First-principles data

When a shorted capacitor of polar (Pca21) Hf0.5Zr0.5O2 (001) between RuAl(110) electrodes (8 cation planes thick, ordered alloy, CsCl-type RuAl strained to fit the film, abrupt single-domain model, polarization counted from cubic fluorite, with 1/2 O added for each outermost cation at its top interface, polarized away from the top interface, at the interface that the polarization points away from) is calculated with r2SCAN+rVV10 (remark: not checked against measurements), the areal density of contacts from the film's Zr to the electrode's Ru is 5.0 per nm², the shortest length of contacts from the film's Zr to the electrode's Ru is 2.80 Å, the mean length of contacts from the film's Zr to the electrode's Ru is 3.31 Å, the areal density of contacts from the film's Hf to the electrode's Ru is 5.0 per nm², the shortest length of contacts from the film's Hf to the electrode's Ru is 2.81 Å and the mean length of contacts from the film's Hf to the electrode's Ru is 3.36 Å.